First-principles data

monoclinic zirconium oxide, zirconium-site iridium, charge +2, spin 3/2, about C1 symmetry by PBEsol on HSE06 geometries -> N↑ − N↓ summed over all Ir atoms 1.43 electrons, N↑ − N↓ summed over all O atoms 1.51 electrons, N↑ − N↓ summed over all Zr atoms 0.06 electrons